We ran spin-polarised G₀W₀@HSE06 (with PBEsol+U's spin-orbit coupling added) on MgFeCr4O8 (No. 216) and found that its conduction band edge spin splitting (HSE06+G0W0 with SOC) is 0.23 eV, its G0W0(HSE06) quasiparticle gap including SOC is 3.28 eV and its energy of the lowest unoccupied d state above the CBM (G0W0 on HSE06, with SOC) is 0.00 eV.
We ran spin-polarised G₀W₀@HSE06 (with r²SCAN+U's spin-orbit coupling added) on NiTeO4 (No. 14) and found that its conduction band edge spin splitting (HSE06+G0W0 with SOC) is 0.00 eV, its G0W0(HSE06) quasiparticle gap including SOC is 3.34 eV and its energy of the lowest unoccupied d state above the CBM (G0W0 on HSE06, with SOC) is 2.78 eV.
When Ca2VO3 (No. 164) is calculated with spin-polarised G₀W₀@HSE06 (with r²SCAN+U's spin-orbit coupling added), the conduction band edge spin splitting (HSE06+G0W0 with SOC) is 0.00 eV, the G0W0(HSE06) quasiparticle gap including SOC is 3.93 eV and the energy of the lowest unoccupied d state above the CBM (G0W0 on HSE06, with SOC) is 0.00 eV.
When CaMo2O4 (Fd-3m) is calculated with spin-polarised G₀W₀@HSE06 (with PBEsol+U's spin-orbit coupling added), the conduction band edge spin splitting (HSE06+G0W0 with SOC) is 0.00 eV, the G0W0(HSE06) quasiparticle gap including SOC is 3.39 eV and the energy of the lowest unoccupied d state above the CBM (G0W0 on HSE06, with SOC) is 0.19 eV.
When AgCr3O8 (No. 12) is calculated with spin-polarised G₀W₀@HSE06 (with r²SCAN+U's spin-orbit coupling added), the conduction band edge spin splitting (HSE06+G0W0 with SOC) is 0.00 eV, the G0W0(HSE06) quasiparticle gap including SOC is 2.76 eV and the energy of the lowest unoccupied d state above the CBM (G0W0 on HSE06, with SOC) is 0.00 eV.
We ran spin-polarised G₀W₀@HSE06 (with r²SCAN+U's spin-orbit coupling added) on MgFeCrO4 (Imma) and found that its conduction band edge spin splitting (HSE06+G0W0 with SOC) is 1.95 eV, its G0W0(HSE06) quasiparticle gap including SOC is 3.63 eV and its energy of the lowest unoccupied d state above the CBM (G0W0 on HSE06, with SOC) is 0.00 eV.
We ran spin-polarised G₀W₀@HSE06 (with r²SCAN+U's spin-orbit coupling added) on ScV2O6 (No. 8) and found that its conduction band edge spin splitting (HSE06+G0W0 with SOC) is 0.00 eV, its G0W0(HSE06) quasiparticle gap including SOC is 2.27 eV and its energy of the lowest unoccupied d state above the CBM (G0W0 on HSE06, with SOC) is 0.00 eV.
When MgNi4O8 (No. 166) is calculated with spin-polarised G₀W₀@HSE06 (with r²SCAN+U's spin-orbit coupling added), the conduction band edge spin splitting (HSE06+G0W0 with SOC) is 0.00 eV, the G0W0(HSE06) quasiparticle gap including SOC is 2.65 eV and the energy of the lowest unoccupied d state above the CBM (G0W0 on HSE06, with SOC) is 0.00 eV.